monoclinic ZnSeBr (P2/m) by r²SCAN+rVV10 → energy above hull 47 meV/atom, cohesive energy 2.69 eV/atom, density 4.76 g/cm³
tetragonal intermetallic Ni2RhPt (P4/mmm) by r2SCAN meta-GGA → calculated band gap with spin-orbit coupling 0.00 eV
Ba3TiTa4O15 (P4/mbm) by r2SCAN meta-GGA → volume 14 Å³/atom
cubic magnesium vanadium hydride Mg6VH16 (Fm-3m) by r2SCAN meta-GGA → elastic constant (C11) 127 GPa, elastic constant (C12) 23.6 GPa, elastic constant (C44) 32.3 GPa
monoclinic silver gold fluoride AgAuF5 (C2/c) by r²SCAN+rVV10 → mean Bader charge (Ag) 1.30 e, mean Bader charge (Au) 1.56 e, mean Bader charge (F) -0.57 e
monoclinic barium gallium iodide Ba6GaI5 (C2/m) by r²SCAN+rVV10 → states at the Fermi level 0.42 per eV per atom
tetragonal calcium iron copper carbide CaFeCuC (P4/nmm) by r2SCAN meta-GGA → permittivity at 633 nm (ε1) -3.1, permittivity at 633 nm (ε2) 14
Mg3Pd4In (I4/mmm) by r2SCAN meta-GGA (remark: metallic, and in good metals electrons carry most of the heat) → bulk over shear modulus 3.90, longitudinal sound speed 4.37 km/s, transverse sound speed 1.91 km/s, mean sound speed 2.16 km/s, Debye temperature 254 K, minimum lattice thermal conductivity 0.71 W/(m K)